At the DFT (PBEsol) level, BrHOSr in No. 156 shows a mean electronic relative permittivity of 3.266, a long-wavelength refractive index (mean over directions) of 1.807 and a birefringence (extraordinary less ordinary index) of -0.054.
At the r²SCAN+D3(BJ)-ATM level, SiCN2 in Pmn21 (+2% biaxial strain in the (001) plane) shows a mean electronic relative permittivity of 5.150 and a long-wavelength refractive index (mean over directions) of 2.269.
At the AK13 level, As2O2SeSr2Te2 in No. 12 shows a mean electronic relative permittivity of 12.38 and a long-wavelength refractive index (mean over directions) of 3.518.
According to DFT (PBEsol), IKO3 in No. 161 has a mean electronic relative permittivity of 3.923, a long-wavelength refractive index (mean over directions) of 1.981 and a birefringence (extraordinary less ordinary index) of -0.157. Experiment gives IKO3 (triclinic, P1) a refractive index of 1.832 (single crystal, at 500 nm, greatest principal value).
At the DFT (PBEsol) level, F6RhTl in No. 148 (remark: doubtful) shows a mean electronic relative permittivity of 7.293 and a long-wavelength refractive index (mean over directions) of 2.700.
According to DFT (PBEsol), AlGa3Mg2O8 in No. 166 has a mean electronic relative permittivity of 3.586, a long-wavelength refractive index (mean over directions) of 1.893 and a birefringence (extraordinary less ordinary index) of -0.029.
At the DFT (PBEsol) level, BeZn2CdS4 in P-42m shows a mean electronic relative permittivity of 6.001, a long-wavelength refractive index (mean over directions) of 2.450 and a birefringence (extraordinary less ordinary index) of -0.021.
At the r2SCAN meta-GGA level, Cu4KNb2S8Tl in No. 6 shows a mean electronic relative permittivity of 5.671 and a long-wavelength refractive index (mean over directions) of 2.381.